Simulation summary

With vdW-DF2, we obtain for neutral V$_{Se}$ (site 2 of 3) in Cd$_2$Hg$_2$SSe$_3$ (P3m1, trigonal) (relative to the pure elements, supercell of 32 atoms) (remark: doubtful: it includes the strain energy of another functional's geometry) a formation energy of 1.90 eV.

With BEEF-vdW, we obtain for the Ca$_5$Ag$_4$Zn(101) surface (P4/mmm, tetragonal) (slab thickness = 14.3 Å) an electronic density of states near the Fermi level (within about 0.2 eV) of 0.709 states/eV per atom.

Calculations on TbTl$_3$ (Pm$\bar{3}$m, cubic) with HSE06 (remark: not the ground state) yield an electronic density of states near the Fermi level (within about 0.2 eV) of 1.530 states/eV per atom, a spin polarization near the Fermi level of -77.59 % and a largest local magnetic moment (spin contribution) of 6.117 μB.

Calculations on the (110) surface of CoPtNi2Al2 (P4mm) (4.0 Å film) with r2SCAN yield a net magnetization of 0.36 μB per atom.